Q: What does r2SCAN meta-GGA give for La17Al4Si9N33 [F-43m]?
A: The Si–N nearest-neighbor distance is 1.72 Å, the Al–N nearest-neighbor distance is 1.88 Å and the La–N nearest-neighbor distance is 2.46 Å.

Task: estimate the r2SCAN meta-GGA result for Ti2IrB2 [P4/mbm].
Answer: smallest boron–boron separation d_min 1.82 Å, Ir–B nearest-neighbor distance 2.31 Å and Ti–B nearest-neighbor distance 2.38 Å

Q: What does r2SCAN+rVV10 give for Tl3I2Cl [C2/c]?
A: The Tl–Cl nearest-neighbor distance is 3.06 Å and the Tl–I nearest-neighbor distance is 3.43 Å.

Q: What does r2SCAN+rVV10 give for Tl2AuSbBr6 [P1]?
A: The Au–Br nearest-neighbor distance is 2.42 Å, the Sb–Br nearest-neighbor distance is 2.66 Å, the Tl–Au nearest-neighbor distance is 3.17 Å and the Tl–Br nearest-neighbor distance is 3.20 Å.

Q: What does r2SCAN+rVV10 give for iridium(III) bromide [P-31m]?
A: The Ir–Br nearest-neighbor distance is 2.49 Å.

Task: estimate the r2SCAN meta-GGA result for Mg3Al5 [P63/mmc].
Answer: smallest aluminum–aluminum separation d_min 2.60 Å and Mg–Al nearest-neighbor distance 2.75 Å

Q: What does r2SCAN meta-GGA give for Ca3Cu4Sn4 [Immm]?
A: The smallest copper–copper separation d_min is 2.54 Å, the Cu–Sn nearest-neighbor distance is 2.65 Å and the Ca–Sn nearest-neighbor distance is 3.12 Å.

Q: What does r2SCAN+U give for ferric arsenate [P6422]?
A: The As–O nearest-neighbor distance is 1.67 Å and the Fe–O nearest-neighbor distance is 1.86 Å.

Task: estimate the r2SCAN meta-GGA result for Ba3Pb2(BO3)3Cl [C2221].
Answer: B–O nearest-neighbor distance 1.38 Å, Pb–O nearest-neighbor distance 2.30 Å, Ba–O nearest-neighbor distance 2.68 Å and Pb–Cl nearest-neighbor distance 3.16 Å

Q: What does r2SCAN meta-GGA give for Pd14PtZn [P4/mmm]?
A: The smallest palladium–palladium separation d_min is 2.74 Å, the Pd–Zn nearest-neighbor distance is 2.74 Å and the Pd–Pt nearest-neighbor distance is 2.75 Å.

Q: What does r2SCAN meta-GGA give for NaPd3Sn2 [P6mm]?
A: The Pd–Sn nearest-neighbor distance is 2.70 Å and the Na–Pd nearest-neighbor distance is 3.02 Å.

Task: estimate the r2SCAN meta-GGA result for Hf2MnNi9 [P4/mmm].
Answer: Mn–Ni nearest-neighbor distance 2.51 Å, smallest nickel–nickel separation d_min 2.51 Å and Hf–Ni nearest-neighbor distance 2.59 Å